| formula | space group | functional | remark | formation energy from the elements [eV atom⁻¹] | expt. |
|---|---|---|---|---|---|
| C40 tungsten disilicide | - | SevenNet-0 (machine-learned potential) | - | -0.38 | WSi2 (I4/mmm): formation enthalpy = -22.4 kcal/mol (298 K) |
| beta-tin nitride | - | PET-OMat-S (machine-learned potential) | - | 0.26 | - |
| tetragonal HfTiS₄ | P4̄m2 | PET-OMat-S (machine-learned potential) | - | -1.11 | - |
| rhombohedral In₈P₇As | R3 | r2SCAN+D3(BJ) | doubtful: it includes the strain energy of another functional's geometry | -0.25 | - |